When the (112̄0) surface of KZn₄P₃ [R3̄m, No. 166] (4.0 Å film) is calculated with DFT-HSE06, the electron affinity is 2.22 eV. We ran DFT (LDA) on the (110) surface of Ba₂MgSO₆ [Fm3̄m, No. 225] (11.0 Å film) and found that its electron affinity is 4.09 eV. We ran DFT (LDA) on the (010) surface of Cd₃ZnS₂Se₂ [Amm2, No. 38] (5.3 Å film) and found that its electron affinity is 3.87 eV. We ran PBEsol+D3(BJ) on the (001) surface of SrSnF₆ [Fm3̄m, No. 225] (17.5 Å film) and found that its electron affinity is 4.23 eV. We ran DFT-HSE06 on the (010) surface of Cd₂HgSe₂Te [Cm, No. 8] (11.0 Å film) and found that its electron affinity is 4.23 eV. When a sheet of CdSn2O2Br2 is calculated with HSE12s, the electron affinity is 3.17 eV. We ran r2SCAN+rVV10 on the (112̄0) surface of Cd₂ZnSe₃ [P3m1, No. 156] (4.2 Å film) and found that its electron affinity is 3.62 eV. When an atomically thin sheet of CuB₂C₈N₈ [C2/m, No. 12] (2 layers) is calculated with r2SCAN+D3(BJ), the electron affinity is 7.55 eV. We ran DFT-PBEsol on the (010) surface of In₃GaPSb₃ [Cm, No. 8] (4.4 Å film) and found that its electron affinity is 3.72 eV. When the (110) surface of NaLiZnSe2 [C2/m] (15.2 Å film) is calculated with DFT-PBEsol, the electron affinity is 3.28 eV. We ran r2SCAN+D3(BJ) on the (100) surface of WTi₂VO₈ [Cmmm, No. 65] (9.8 Å film) (remark: not the ground state) and found that its electron affinity is 5.00 eV. We ran HISS on the (010) surface of Sc₂S₂Te [Immm, No. 71] (7.6 Å film) and found that its electron affinity is 3.70 eV.